r²SCAN gives substitutional Rh on the Al site in NiAl (Pm-3m) (remark: not checked against measurements) a heat of solution of rhodium (references: bulk Rh and bulk Al) of 1.28 eV.

DD-PBE0 on r²SCAN geometries gives interstitially incorporated Cu in amorphous Y2Si2O7 (charge state +2, EF at midgap, averaged over the lowest-energy site of each cell) (remark: not checked against measurements; a learned potential made the glass; the glass settled further in some cells) an incorporation energy relative to an isolated Cu atom of -1.99 eV.

PBEsol on r²SCAN geometries gives substitutional Cu on the B site in TaB2 (P6/mmm) (remark: not checked against measurements) a heat of solution of copper (references: bulk Cu and bulk B) of 1.09 eV.

r²SCAN+rVV10 on rescaled r²SCAN geometries predicts that F trapped at a vacancy of Si in TiSi2 (Fddd) (F next to 2 Ti and 1 Si, including the vacancy's formation, F taken from F2 gas, removed Si referred to the pure element) (remark: not checked against measurements) has an energy of solution ΔE_sol (ZPE not included) of -0.71 eV and a ΔE_sol (with r2SCAN ZPE correction) of -0.70 eV.

RPBE on r²SCAN geometries predicts that substitutional Ag on the Ta site in Ta2C (P-3m1) (remark: not checked against measurements) has a heat of solution of silver (references: bulk Ag and bulk Ta) of 3.88 eV.

PBEsol on r²SCAN geometries gives Mo at an interstitial site in ZrB2 (P6/mmm) (remark: not checked against measurements; may not be converged with the cell's size; it pushes an atom of B off its site) a heat of solution of Mo from bulk molybdenum of 12.23 eV.

PBEsol on r²SCAN geometries predicts that substitutional Si on the Al site in Al3Sc (Pm-3m) (chemical potentials bounded by the elemental phases or spontaneous vacancy formation, competing compounds not considered) (remark: not checked against measurements) has a dissolution energy of Si from bulk Si (Al-rich) of 0.17 eV and a dissolution energy of Si from bulk Si (Sc-rich) of -0.46 eV.

PBEsol on r²SCAN geometries gives Au on Ti's site in TiC (Fm-3m) (rich limits set by the pure elements or spontaneous vacancies, ignoring other compounds) (remark: not checked against measurements) a dissolution energy of Au from bulk Au (Ti-rich) of 5.72 eV and a dissolution energy of Au from bulk Au (C-rich) of 5.05 eV.

PBE0-D3(BJ) on r²SCAN+rVV10 geometries gives one H2 molecule in porous organosilicate glass (SiCOH) with two methyl groups to three Si (modelled as Si27C18O45H54) (at one cell's lowest site, centred 3.04 Å from the nearest atom of the undisturbed glass, closest contact H to O 2.78 Å) (remark: not checked against measurements; the glass is a bond-switching model) an E(host + dissolved gas) − E(host) − E(free gas) of -0.12 eV.

DD-PBE0 on r²SCAN geometries predicts that interstitially incorporated Cu in amorphous Hf2Si2O5N2 (charge state +2, EF at midgap, averaged over the lowest-energy site of each cell) (remark: not checked against measurements; a learned potential made the glass) has an incorporation energy relative to an isolated Cu atom of -1.40 eV.

r²SCAN predicts that an extra Y atom in amorphous SiO2 (charge +1, Fermi level at mid-gap, mean over cells' lowest sites) (remark: not checked against measurements; a learned potential made the glass) has a heat of solution relative to bulk Y of -1.31 eV and an incorporation energy relative to an isolated Y atom of -5.43 eV.

PBEsol on r²SCAN geometries predicts that Co at an interstitial site in W2C (P-31m) (remark: not checked against measurements) has a heat of solution of Co from bulk cobalt of 2.41 eV.

RPBE on rescaled r²SCAN geometries gives H at a vacancy trap on the Si sublattice of VSi2 (P6_222) (H adjacent to 2 V and 1 Si, including the cost of creating the Si vacancy, relative to gas-phase H2 and pure silicon) (remark: not checked against measurements) an energy of solution ΔE_sol (ZPE not included) of 2.16 eV and a ΔE_sol (with r2SCAN ZPE correction) of 2.20 eV.

r²SCAN+rVV10 on r²SCAN geometries predicts that Al interstitial in a-SiOCN with 11% H (charge state +1, EF at midgap, averaged over the lowest-energy site of each cell) (remark: not checked against measurements; the glass is a bond-switching model) has a heat of solution relative to bulk Al of 0.38 eV and an incorporation energy relative to an isolated Al atom of -3.36 eV.

optB86b-vdW on r²SCAN geometries predicts that substitutional Sn on the Ni site in NiSi (Pnma) (chemical potentials bounded by the elemental phases or spontaneous vacancy formation, competing compounds not considered) (remark: not checked against measurements) has a dissolution energy of Sn from bulk Sn (Ni-rich) of 4.32 eV and a dissolution energy of Sn from bulk Sn (Si-rich) of 3.34 eV.

PBEsol on r²SCAN geometries predicts that an extra Bi atom in fluorosilicate glass (SiOF) with 7% F (charge +2, Fermi level at mid-gap, mean over cells' lowest sites) (remark: not checked against measurements; the glass is a bond-switching model) has a heat of solution relative to bulk Bi of 4.28 eV and an incorporation energy relative to an isolated Bi atom of 1.38 eV.

r²SCAN predicts that interstitially incorporated Cu in amorphous Ge2As3Se5 (charge state +2, EF at midgap, averaged over the lowest-energy site of each cell) (remark: not checked against measurements; a learned potential made the glass; the guest binds to a flaw of the glass in some cells; charge or spin leaves the guest in some cells) has a heat of solution relative to bulk Cu of 1.04 eV and an incorporation energy relative to an isolated Cu atom of -2.86 eV.

PBEsol on rescaled r²SCAN geometries gives O at a vacancy trap on the Al sublattice of TiAl (P4/mmm) (O coordinated by 1 Al and 4 Ti, one Ti displaced from its site onto the Al sublattice, vacancy formation energy included, O from H2O with H2 as by-product, removed Al referenced to elemental Al) (remark: not checked against measurements; run without spin, though r2SCAN would give the crystal moments) an energy of solution ΔE_sol (ZPE not included) of 0.40 eV and a ΔE_sol (with r2SCAN ZPE correction) of 0.17 eV.

HSE06 on r²SCAN geometries gives an added indium atom in amorphous silicon oxycarbide with 9% C and no H (defect charge 0, energetically preferred site of each cell, arithmetic mean over cells) (remark: not checked against measurements; the glass is a bond-switching model; charge or spin leaves the guest in some cells) an incorporation energy relative to an isolated In atom of -0.55 eV.

r²SCAN gives interstitially incorporated Cu in amorphous La2Hf2O7 (defect charge 0, energetically preferred site of each cell, arithmetic mean over cells) (remark: not checked against measurements; a learned potential made the glass; charge or spin leaves the guest in some cells) a heat of solution relative to bulk Cu of 2.37 eV and an incorporation energy relative to an isolated Cu atom of -1.53 eV.

optB86b-vdW on r²SCAN geometries predicts that substitutional Mo on the Ti site in TiAlN2 (I4_1/amd) (alloy with an ordered atomic arrangement) (remark: not checked against measurements) has a heat of solution of molybdenum (references: bulk Mo and bulk Ti) of 2.76 eV.

r²SCAN gives interstitially incorporated Sb in amorphous Si3N4 (charge state +3, EF at midgap, averaged over the lowest-energy site of each cell) (remark: not checked against measurements; a learned potential made the glass; the guest binds to a flaw of the glass in some cells) a heat of solution relative to bulk Sb of 5.11 eV and an incorporation energy relative to an isolated Sb atom of 2.57 eV.

r²SCAN+rVV10 on r²SCAN geometries gives an extra Al atom in amorphous SiO2 of ordinary density, built by bond switching (charge +1, Fermi level at mid-gap, mean over cells' lowest sites) (remark: not checked against measurements; the glass is a bond-switching model) a heat of solution relative to bulk Al of 0.95 eV and an incorporation energy relative to an isolated Al atom of -2.79 eV.

PBE0-D3(BJ) on r²SCAN+rVV10 geometries predicts that one CO molecule in amorphous Si40O40N18C10H14 cell representing SiOCN with 11 at.% H (energetically preferred site in one glass model, centered 2.73 Å from the nearest atom of the unperturbed network, closest approach O–H at 2.47 Å) (remark: not checked against measurements; the glass is a bond-switching model; for the intact gas, which may also react with the glass) has an E(host + dissolved gas) − E(host) − E(free gas) of -0.38 eV.

r²SCAN+rVV10 gives one CO2 molecule in a-SiO2 after densification (energetically preferred site in one glass model, centered 2.66 Å from the nearest atom of the unperturbed network, closest approach C–O at 2.73 Å) (remark: not checked against measurements; the glass is a bond-switching model) an E(host + dissolved gas) − E(host) − E(free gas) of -0.30 eV and a zero-point vibrational energy (ZPVE) correction to the solution energy of 0.03 eV.

r²SCAN gives substitutional W on the Al site in TiAl3 (I4/mmm) (energetically preferred site among the inequivalent ones) (remark: not checked against measurements) a heat of solution of tungsten (references: bulk W and bulk Al) of 1.25 eV.

RPBE on r²SCAN geometries gives interstitially incorporated Rh in amorphous W4N (optimized from starting points in the largest free-volume pockets, avg. over sites) (remark: not checked against measurements; a learned potential made the glass) a heat of solution relative to bulk Rh of 0.39 eV.

PBEsol on rescaled r²SCAN geometries gives H trapped at a vacancy in Zr (P63/mmc) (H next to 3 Zr, including the vacancy's formation, H taken from H2 gas) (remark: not checked against measurements) an energy of solution ΔE_sol (ZPE not included) of 1.39 eV and a ΔE_sol (with r2SCAN ZPE correction) of 1.46 eV.

PBEsol on r²SCAN geometries gives interstitial Sb in a-SiCN:H with 39 at.% H (charge state +2, EF at midgap, averaged over the lowest-energy site of each cell) (remark: not checked against measurements; the glass is a bond-switching model) a heat of solution relative to bulk Sb of 4.21 eV and an incorporation energy relative to an isolated Sb atom of 1.11 eV.

r²SCAN+rVV10 gives one CO2 molecule in hydrogenated silicon nitride glass (SiN:H, H atomic fraction 20%) represented by Si44N62H26 (energetically preferred site in one glass model, centered 1.74 Å from the nearest atom of the unperturbed network, closest approach O–H at 1.97 Å) (remark: not checked against measurements; the glass is a bond-switching model; for the intact gas, which may also react with the glass) an E(host + dissolved gas) − E(host) − E(free gas) of 0.37 eV and a zero-point vibrational energy (ZPVE) correction to the solution energy of 0.04 eV.

RPBE on r²SCAN geometries predicts that substitutional Ge on the N site in Ti2N (P4_2/mnm) (chemical potentials bounded by the elemental phases or spontaneous vacancy formation, competing compounds not considered) (remark: not checked against measurements) has a dissolution energy of Ge from bulk Ge (Ti-rich) of 1.74 eV and a dissolution energy of Ge from bulk Ge (N-rich) of 5.29 eV.

r²SCAN+rVV10 on r²SCAN geometries gives an extra Pb atom in hydrogenated amorphous silicon carbonitride (SiCN:H) with 39% H (charge +2, Fermi level at mid-gap, mean over cells' lowest sites) (remark: not checked against measurements; the glass is a bond-switching model; the glass settled further in some cells) a heat of solution relative to bulk Pb of 3.15 eV and an incorporation energy relative to an isolated Pb atom of 0.05 eV.